amorphous In-Zn-O with In:Zn = 5:1, In atom (bonded to 5 O at 2.03 to 2.39 Å), non-defective cell, melt-quench realization 5 / DFT (r2SCAN) (remark: such values missed their lab check, which had only other elements; a learned potential made the glass; the sign means little, as η is near 1) / ¹¹⁵In NQCC (C_Q) -318 MHz / η (EFG) 0.94
amorphous In-Ga-Zn oxide (In:Ga:Zn = 3:2:1), In atom (bonded to 6 O; 3.31 Å from the defect) at interstitial H (charge +1; as a hydroxyl; nearest metals Zn at 2.3 Å, Ga at 2.4 Å, In at 2.6 Å, Ga at 3.0 Å and In at 3.0 Å) / LAK on r²SCAN geometries (remark: such values missed their lab check, which had only other elements; a learned potential made the glass) / ¹¹⁵In NQCC (C_Q) 223 MHz
amorphous In-Ga-Zn-O (In:Ga:Zn = 2:1:3), In atom (bonded to 5 O; 2.32 Å from the defect) at interstitial H (charge -1; as a hydroxyl; nearest metals In at 2.3 Å, In at 2.5 Å, Zn at 2.5 Å, Zn at 2.6 Å and Zn at 2.7 Å) / HSE06 on r²SCAN geometries (remark: such values missed their lab check, which had only other elements; a learned potential made the glass; metals trap two of the electrons, and in HSE06 such forms are almost never as stable as charge +1) / ¹¹⁵In NQCC (C_Q) 134 MHz
amorphous In-Ga-Zn-O (In:Ga:Zn = 5:1:3), In atom (bonded to 5 O and 1 H; to 5 O without the defect; 2.00 Å from the defect) at interstitial H (charge -1; as H on metal; nearest metals In at 1.8 Å, In at 2.0 Å, Zn at 2.5 Å, Zn at 2.7 Å and In at 2.9 Å) / DFT (r2SCAN) (remark: such values missed their lab check, which had only other elements; a learned potential made the glass; usually not the lowest form at this charge) / ¹¹⁵In NQCC (C_Q) 194 MHz / η (EFG) 0.75
amorphous In-Ga-O with In:Ga = 1:1, In atom (bonded to 6 O; 3.00 Å from the defect) at an O vacancy holding one H (charge -1; as H on metal; the missing O was bonded to 1 In and 2 Ga; nearest metals Ga at 1.6 Å, Ga at 1.6 Å, In at 2.3 Å, In at 3.4 Å and Ga at 3.6 Å) / DFT (r2SCAN) (remark: such values missed their lab check, which had only other elements; a learned potential made the glass; metals trap two of the electrons, and in HSE06 such forms are almost never as stable as charge +1) / ¹¹⁵In NQCC (C_Q) -235 MHz / η (EFG) 0.38
amorphous In-Ga-O with In:Ga = 1:2, In atom (bonded to 4 O at 2.02 to 2.10 Å), non-defective cell, melt-quench realization 7 / HSE06 on r²SCAN geometries (remark: such values missed their lab check, which had only other elements; a learned potential made the glass) / ¹¹⁵In NQCC (C_Q) -305 MHz
amorphous In-Zn-O with In:Zn = 2:1, In atom (neighbours O at 2.13, 2.14, 2.18, 2.23 and 2.24 Å; H at 1.95 Å; nearest metal Zn at 3.29 Å; 1.95 Å from the defect) at an O vacancy holding one H (charge -1; as H on metal; the missing O was bonded to 4 In; nearest metals In at 2.0 Å, In at 2.2 Å, In at 2.3 Å, In at 2.6 Å and Zn at 3.5 Å) / DFT (r2SCAN) (remark: such values missed their lab check, which had only other elements; a learned potential made the glass; it may ionize in a larger cell; metals trap two of the electrons, and in HSE06 such forms are almost never as stable as charge +1) / ¹¹⁵In NQCC (C_Q) -175 MHz / η (EFG) 0.72
amorphous In-Zn-O with In:Zn = 1:1, In atom (neighbours O at 2.12, 2.25, 2.26, 2.30 and 2.33 Å; H at 1.79 Å; nearest metal In at 3.15 Å; 1.79 Å from the defect) at interstitial H (charge -1; as H on metal; nearest metals In at 1.8 Å, Zn at 2.6 Å, In at 3.1 Å, Zn at 3.1 Å and Zn at 3.1 Å) / LAK on r²SCAN geometries (remark: such values missed their lab check, which had only other elements; a learned potential made the glass; usually not the lowest form at this charge) / ¹¹⁵In NQCC (C_Q) 321 MHz / η (EFG) 0.71
amorphous In2O3 (a-In2O3), In atom (bonded to 6 O at 2.10 to 2.35 Å), non-defective cell, melt-quench realization 6 / HSE06 on r²SCAN geometries (remark: such values missed their lab check, which had only other elements; a learned potential made the glass) / ¹¹⁵In NQCC (C_Q) 183 MHz
amorphous In-Ga-Zn-O (In:Ga:Zn = 2:3:1), In atom (bonded to 5 O; to 6 O without the defect; 2.53 Å from the defect) at an O vacancy (charge +2; the missing O was bonded to 2 In and 2 Ga; nearest metals Ga at 2.2 Å, In at 2.4 Å, In at 2.5 Å, Ga at 3.0 Å and Ga at 3.3 Å) / LAK on r²SCAN geometries (remark: such values missed their lab check, which had only other elements; a learned potential made the glass) / ¹¹⁵In NQCC (C_Q) 310 MHz
amorphous In-Ga-Zn oxide (In:Ga:Zn = 3:1:1), In atom (bonded to 5 O; 3.42 Å from the defect) at an O vacancy with one H 2.1 Å away (charge -1; as H on metal; the missing O was bonded to 1 In and 3 Zn; the metals nearest to the vacant site are Zn at 1.6 Å, Zn at 1.9 Å, In at 2.0 Å, Zn at 2.7 Å and Zn at 3.3 Å) / DFT (r2SCAN) (remark: such values missed their lab check, which had only other elements; a learned potential made the glass; it may ionize in a larger cell; metals trap two of the electrons, and in HSE06 such forms are almost never as stable as charge +1; the sign means little, as η is near 1) / ¹¹⁵In NQCC (C_Q) 277 MHz / η (EFG) 0.95
amorphous In-Ga-Zn oxide (In:Ga:Zn = 10:1:1), In atom (bonded to 5 O at 2.09 to 2.21 Å), defect-free, quenched sample 7 / DFT (r2SCAN) (remark: such values missed their lab check, which had only other elements; a learned potential made the glass; the sign means little, as η is near 1) / ¹¹⁵In NQCC (C_Q) 82 MHz / η (EFG) 0.94
amorphous In-Ga-Zn-O (In:Ga:Zn = 2:1:2), In atom (bonded to 5 O at 2.11 to 2.20 Å), non-defective cell, melt-quench realization 5 / DFT (r2SCAN) (remark: such values missed their lab check, which had only other elements; a learned potential made the glass; the sign means little, as η is near 1) / ¹¹⁵In NQCC (C_Q) 195 MHz / η (EFG) 0.96
amorphous In-Ga-Zn oxide (In:Ga:Zn = 4:1:1), In atom (bonded to 6 O at 2.08 to 2.23 Å), defect-free, quenched sample 5 / DFT (r2SCAN) (remark: such values missed their lab check, which had only other elements; a learned potential made the glass) / ¹¹⁵In NQCC (C_Q) 180 MHz / η (EFG) 0.48
amorphous In-Ga-O with In:Ga = 2:1, In atom (with a share of the trapped electrons; neighbours O at 2.20, 2.22, 2.27, 2.30 and 2.44 Å; nearest metal Ga at 2.93 Å; 2.07 Å from the defect) at an O vacancy (charge 0; the missing O was bonded to 1 In and 2 Ga; nearest metals Ga at 1.5 Å, In at 2.1 Å, Ga at 2.1 Å, In at 3.0 Å and In at 3.5 Å) / HSE06 on r²SCAN geometries (remark: such values missed their lab check, which had only other elements; a learned potential made the glass) / ¹¹⁵In NQCC (C_Q) 172 MHz / η (EFG) 0.55
amorphous In-Zn-O with In:Zn = 1:2, In atom (bonded to 5 O; 3.16 Å from the defect) at interstitial H (charge +1; as a hydroxyl; nearest metals Zn at 2.4 Å, Zn at 2.5 Å, In at 2.7 Å, In at 2.7 Å and Zn at 3.0 Å) / LAK on r²SCAN geometries (remark: such values missed their lab check, which had only other elements; a learned potential made the glass) / ¹¹⁵In NQCC (C_Q) -130 MHz
amorphous In-Zn-O with In:Zn = 1:3, In atom (bonded to 5 O; to 6 O without the defect; 2.55 Å from the defect) at an O vacancy (charge +2; the missing O was bonded to 1 In and 3 Zn; nearest metals Zn at 2.1 Å, Zn at 2.1 Å, In at 2.5 Å, Zn at 2.8 Å and In at 3.3 Å) / HSE06 on r²SCAN geometries (remark: such values missed their lab check, which had only other elements; a learned potential made the glass) / ¹¹⁵In NQCC (C_Q) -288 MHz
amorphous In-Ga-O with In:Ga = 3:1, In atom (bonded to 5 O; 3.89 Å from the defect) at interstitial H (charge -1; as a hydroxyl; nearest metals Ga at 2.3 Å, In at 2.4 Å, Ga at 2.6 Å, In at 2.6 Å and In at 3.4 Å) / DFT (r2SCAN) (remark: such values missed their lab check, which had only other elements; a learned potential made the glass; it may ionize in a larger cell; metals trap two of the electrons, and in HSE06 such forms are almost never as stable as charge +1) / ¹¹⁵In NQCC (C_Q) -111 MHz / η (EFG) 0.18
amorphous In-Ga-Zn-O (In:Ga:Zn = 5:1:6), In atom (bonded to 5 O and 1 H; to 6 O without the defect; 2.01 Å from the defect) at an O vacancy holding one H (charge +1; as H on metal; the missing O was bonded to 3 In; nearest metals In at 2.1 Å, In at 2.3 Å, In at 2.5 Å, Zn at 3.4 Å and In at 3.5 Å) / HSE06 on r²SCAN geometries (remark: such values missed their lab check, which had only other elements; a learned potential made the glass) / ¹¹⁵In NQCC (C_Q) -326 MHz
amorphous In-Ga-Zn-O (In:Ga:Zn = 1:2:1), In atom (bonded to 6 O; 3.51 Å from the defect) at interstitial H (charge +1; as a hydroxyl; nearest metals Ga at 2.4 Å, Zn at 2.6 Å, Ga at 2.7 Å, Ga at 3.3 Å and In at 3.4 Å) / HSE06 on r²SCAN geometries (remark: such values missed their lab check, which had only other elements; a learned potential made the glass) / ¹¹⁵In NQCC (C_Q) 217 MHz
amorphous In-Zn-O with In:Zn = 1:5, In atom (bonded to 5 O and 1 H; to 6 O without the defect; 2.21 Å from the defect) at an O vacancy holding one H (charge +1; as H on metal; the missing O was bonded to 2 In and 2 Zn; nearest metals Zn at 1.9 Å, In at 2.2 Å, In at 2.4 Å, Zn at 2.7 Å and Zn at 3.6 Å) / LAK on r²SCAN geometries (remark: such values missed their lab check, which had only other elements; a learned potential made the glass) / ¹¹⁵In NQCC (C_Q) -295 MHz